- Ca3AlN3 [P63/m], neutral N vacancy, N-rich: r2SCAN meta-GGA formation energy 2.42 eV
- Ba4In6O13 [Iba2, #45], neutral V_O, O-rich growth conditions: r2SCAN meta-GGA formation energy 3.16 eV
- BiSb3Te6 [R3m, #160], neutral V_Sb, Sb-rich growth conditions: r2SCAN+rVV10 formation energy 0.84 eV
- ThNiSn [F-43m], neutral Ni vacancy, Ni-rich: r2SCANh formation energy 1.21 eV
- Hf3TaN2 [P21/m], neutral N vacancy, N-rich: r2SCAN meta-GGA formation energy 3.78 eV
- Cu2GeTeSe2 [Imm2], neutral Cu vacancy, Cu-rich: r2SCAN meta-GGA formation energy 0.26 eV
- ScPt8 [I4/mmm, #139], neutral V_Pt, Pt-rich growth conditions: DFT (PBEsol) formation energy 1.22 eV
- Hf2Rh3In2 [R3m, #160], neutral V_In, In-rich growth conditions: r2SCAN meta-GGA formation energy 3.15 eV